DFT results

Ga dangling bond (backed by two As and one O) with added H near the interface of Al2O3 on cation-terminated In0.5Ga0.5As(001), 0.3 Å into the In0.5Ga0.5As from interface 2, the lower cation-terminated (001) face of In0.5Ga0.5As against Al2O3; r2SCAN meta-GGA (remark: one site in one model; a lower structure may be missing; not checked against measurements); binding energy (positive if bound) relative to interstitial H 7.3 Å into the In0.5Ga0.5As (Fermi level at the VBM of In0.5Ga0.5As): 0.66 eV; binding energy (positive if bound) relative to interstitial H 7.3 Å into the In0.5Ga0.5As (Fermi level at mid-gap of In0.5Ga0.5As): 0.85 eV; binding energy (positive if bound) relative to interstitial H 7.3 Å into the In0.5Ga0.5As (Fermi level at the CBM of In0.5Ga0.5As): 1.04 eV